Within r²SCAN on HSE06 geometries, substitutional As paired with substitutional Zn in diamond cubic Si (charge +1, spin 1, about C3v symmetry, nucleus: Si with 4 Si at 2.35 to 2.36 Å, 5.95 Å from the atom with the most spin, mean of 3 alike) (remark: the ground state is unsure; probably depends on the cell's size) is found to have a net spin on the atom (in its Voronoi cell) of 0.023 electrons.

Interstitial Ru in monoclinic HfO2 (P21/c, #14) (charge +1, spin 1/2, about Ci symmetry, nucleus: Hf with 7 O at 2.07 to 2.26 Å and 1 Ru at 2.52 Å, 2.52 Å from the atom with the most spin, mean of 2 alike) was studied in PBEsol on HSE06 geometries, where its net spin on the atom (in its Voronoi cell) equals -0.004 electrons.

Interstitial F paired with interstitial O in 4H-CSi (4H polytype, charge 0, spin 1/2, about Cs symmetry, nucleus: Si with 1 O at 1.75 Å, 1 F at 1.80 Å and 3 C at 1.89 Å, 2.72 Å from the atom with the most spin) was studied in r²SCAN on HSE06 geometries (remark: this charge is never the stable one), where its net spin on the atom (in its Voronoi cell) equals 0.019 electrons.